{"compound": "aqueous cleavage of the Si-O bond of SiH3-OSiH3 (a cluster model of hydrogen silsesquioxane) by water (helped by H3PO4)", "system": "3 further explicit waters, etchant at 1 mol/L, an alternative to the lowest path found, associative path", "method": "ωB97M-V/C-PCM//B3LYP-D4", "remark": "this method missed its lab check", "Gibbs free energy barrier at 25 °C (largest rise from the reactants or any preceding minimum) [kJ mol⁻¹]": 83.0}
{"compound": "the aqueous cleavage of the Si-Ge bond of SiH2(OH)-GeH3 (a cluster model of SiGe) by water", "system": "3 further explicit waters, in pure water, associative path", "method": "r2SCAN-D4/SMD//B3LYP-D4", "remark": "this method missed its lab check; ωB97M-V's barriers for Ge and SiGe are far above those from measured etch rates", "Gibbs free energy barrier at 25 °C (largest rise from the reactants or any preceding minimum) [kJ mol⁻¹]": 78.2, "lg(k/s⁻¹) per bond from Eyring theory in pure H2O at 25 °C": -0.9}
{"compound": "rupture of the silicon-silicon bond in SiH(OSiH3)(SiH3)-SiH3 (a molecular model of native oxide on Si) on attack by the OH⁻ ion in water", "system": "3 further explicit waters, etchant at 1 mol/L, associative path", "method": "ωB97M-V/SMD//B3LYP-D4", "remark": "this method missed its lab check; rough, as its top isn't a saddle", "Gibbs free energy barrier at 25 °C (largest rise from the reactants or any preceding minimum) [kJ mol⁻¹]": 33.2, "log₁₀(k_TST/s⁻¹) per bond (25 °C, [etchant] = 1 M)": 7.0}
{"compound": "the aqueous cleavage of the Ge-O bond of GeCl(OH)2-OGeH3 (a cluster model of GeO2) by F⁻", "system": "3 further explicit waters, etchant at 1 mol/L, associative path", "method": "LC-ωPBE-D3(BJ)/SMD//B3LYP-D4", "remark": "this method missed its lab check", "Gibbs free energy barrier at 25 °C (largest rise from the reactants or any preceding minimum) [kJ mol⁻¹]": 64.1, "log₁₀(k_TST/s⁻¹) per bond (25 °C, [etchant] = 1 M)": 1.6}
{"compound": "H3PO4-facilitated splitting of the Si–N linkage of Si(OH)2F-NHSiH3 (a molecular model of silicon nitride) by water in aqueous media", "system": "3 further explicit waters, etchant at 1 mol/L, associative path", "method": "ωB97M-V/SMD//B3LYP-D4", "remark": "this method missed its lab check; ωB97M-V's Si-N barriers are far below those from measured etch rates", "Gibbs free energy barrier at 25 °C (largest rise from the reactants or any preceding minimum) [kJ mol⁻¹]": 44.4, "log₁₀(k_TST/s⁻¹) per bond (25 °C, [etchant] = 1 M)": 5.0, "log_10 of the per-bond second-order Eyring rate constant (M⁻¹ s⁻¹) at 25 °C in the dilute limit": 5.0}
{"compound": "GeHF2-SiH3 + H2O2 reaction in water (Ge–Si bond oxidation, cluster model of SiGe)", "system": "3 further explicit waters, etchant at 1 mol/L, an alternative to the lowest path found, multistep oxidation", "method": "r2SCAN-D4/SMD//B3LYP-D4", "remark": "this method missed its lab check; rough, as a constrained structure stands in for a saddle; ωB97M-V's barriers for Ge and SiGe are far above those from measured etch rates", "Gibbs free energy barrier at 25 °C (largest rise from the reactants or any preceding minimum) [kJ mol⁻¹]": 60.3}
{"compound": "aqueous cleavage of the B-O bond of [B(OH)F2-OSiH3]⁻ (a cluster model of borosilicate glass) by HF", "system": "3 further explicit waters, etchant at 1 mol/L, dissociative path", "method": "r2SCAN-D4/SMD//B3LYP-D4", "remark": "this method missed its lab check; rough, as its top isn't a saddle", "Gibbs free energy barrier at 25 °C (largest rise from the reactants or any preceding minimum) [kJ mol⁻¹]": 65.1, "log₁₀(k_TST/s⁻¹) per bond (25 °C, [etchant] = 1 M)": 1.4}
{"compound": "Si–O bond cleavage in the silicon oxynitride cluster model Si(OSiH3)2(NH2)-OSiH3 by HF2⁻ in aqueous solution", "system": "3 further explicit waters, etchant at 1 mol/L, associative path", "method": "ωB97M-V/C-PCM//B3LYP-D4", "remark": "this method missed its lab check; probably overstates the barrier, as another protonated group would leave first", "Gibbs free energy barrier at 25 °C (largest rise from the reactants or any preceding minimum) [kJ mol⁻¹]": 73.9, "log₁₀(k_TST/s⁻¹) per bond (25 °C, [etchant] = 1 M)": -0.2}
{"compound": "HF-mediated Si–N bond cleavage in the Si(NH2)F2-NHSiH3 cluster model of SiN_x in water", "system": "3 further explicit waters, etchant at 1 mol/L, associative path", "method": "r2SCAN-D4/SMD//B3LYP-D4", "remark": "this method missed its lab check; ωB97M-V's Si-N barriers are far below those from measured etch rates", "Gibbs free energy barrier at 25 °C (largest rise from the reactants or any preceding minimum) [kJ mol⁻¹]": 31.0, "log₁₀(k_TST/s⁻¹) per bond (25 °C, [etchant] = 1 M)": 7.4}
{"compound": "oxidation of the Ge–Si bond in the SiGe cluster model GeH2(SiH3)-SiH3 by ClO⁻ in water", "system": "3 further explicit waters, etchant at 1 mol/L, one-step oxidation", "method": "PBE0-D3(BJ)/SMD//B3LYP-D4", "remark": "this method missed its lab check; ωB97M-V's barriers for Ge and SiGe are far above those from measured etch rates", "Gibbs free energy barrier at 25 °C (largest rise from the reactants or any preceding minimum) [kJ mol⁻¹]": 50.1, "log₁₀(k_TST/s⁻¹) per bond (25 °C, [etchant] = 1 M)": 4.0}
{"compound": "Ge-Ge oxidation in Ge(GeH3)(SiH3)(OH)-GeH3 (SiGe model cluster) by H2O2(aq)", "system": "3 further explicit waters, etchant at 1 mol/L, multistep oxidation", "method": "ωB97M-V/SMD//B3LYP-D4", "remark": "this method missed its lab check; ωB97M-V's barriers for Ge and SiGe are far above those from measured etch rates", "Gibbs free energy barrier at 25 °C (largest rise from the reactants or any preceding minimum) [kJ mol⁻¹]": 152.4, "log₁₀(k_TST/s⁻¹) per bond (25 °C, [etchant] = 1 M)": -13.9, "log_10 of the per-bond second-order Eyring rate constant (M⁻¹ s⁻¹) at 25 °C in the dilute limit": -13.9}
{"compound": "the aqueous oxidation of the Ge-Si bond of Ge(SiH3)F2-SiH3 (a cluster model of SiGe) by HO2⁻", "system": "3 further explicit waters, etchant at 1 mol/L, multistep oxidation", "method": "LC-ωPBE-D3(BJ)/SMD//B3LYP-D4", "remark": "this method missed its lab check; ωB97M-V's barriers for Ge and SiGe are far above those from measured etch rates", "activation free energy at 25 °C (largest rise from the reactants or any earlier minimum, on or off the pathway) [kJ mol⁻¹]": 78.9, "log₁₀(k_TST/s⁻¹) per bond (25 °C, [etchant] = 1 M)": -1.0}
{"compound": "Si-O scission by HF with HCl (aqueous, SiO2 modeled as the cluster Si(OH)2F-OSi(OH)3)", "system": "3 further explicit waters, etchant at 1 mol/L, its parts already together, associative path", "method": "r2SCAN-D4/SMD//B3LYP-D4", "remark": "this method missed its lab check", "Gibbs free energy barrier at 25 °C (largest rise from the reactants or any preceding minimum) [kJ mol⁻¹]": 33.2, "common logarithm of the transition-state theory (TST) rate per bond per second with 1 molar pre-associated etchant at 25 °C": 7.0}
{"compound": "H3PO4-assisted Si-O hydrolysis step in aqueous etching of SiO2 (modeled by the Si(OH)3-OSiH3 cluster)", "system": "3 further explicit waters, etchant at 1 mol/L, associative path", "method": "ωB97M-V/C-PCM//B3LYP-D4", "remark": "this method missed its lab check", "Gibbs free energy barrier at 25 °C (largest rise from the reactants or any preceding minimum) [kJ mol⁻¹]": 87.1, "log₁₀(k_TST/s⁻¹) per bond (25 °C, [etchant] = 1 M)": -2.5}
{"compound": "the aqueous cleavage of the Si-Si bond of SiH2(SiH3)-SiH3 (a cluster model of silicon) by HCl", "system": "3 further explicit waters, etchant at 1 mol/L, its parts already together, direct path with no adduct", "method": "DLPNO-CCSD(T)/CBS//B3LYP-D4 plus ωB97M-V/SMD solvation", "remark": "this method missed its lab check", "Gibbs free energy barrier at 25 °C (largest rise from the reactants or any preceding minimum) [kJ mol⁻¹]": 135.2, "common logarithm of the transition-state theory (TST) rate per bond per second with 1 molar pre-associated etchant at 25 °C": -10.9}
{"compound": "aqueous cleavage of the Si-H bond of Si(OSiH3)(SiH3)(OH)-H (a cluster model of silicon with oxygen) by F⁻", "system": "3 further explicit waters, etchant at 1 mol/L, associative path", "method": "ωB97M-V/SMD//B3LYP-D4", "remark": "this method missed its lab check", "Gibbs free energy barrier at 25 °C (largest rise from the reactants or any preceding minimum) [kJ mol⁻¹]": 67.0, "log₁₀(k_TST/s⁻¹) per bond (25 °C, [etchant] = 1 M)": 1.0, "log_10 of the per-bond second-order Eyring rate constant (M⁻¹ s⁻¹) at 25 °C in the dilute limit": 1.0}